Simulation summary

trigonal Ta₃VCN₃ in P3m1 / GGA-PBEsol / formation energy: -1.1 eV per atom
monoclinic Ge₂BiSbS₅ in Cm / r²SCAN / formation energy: -0.3 eV per atom
rhombohedral InRh₃Ca₂ in R3̄m / r²SCAN / formation energy: -0.5 eV per atom
hexagonal TlY₂RbS₄ in P6̄m2 / HSE / formation energy: -1.9 eV per atom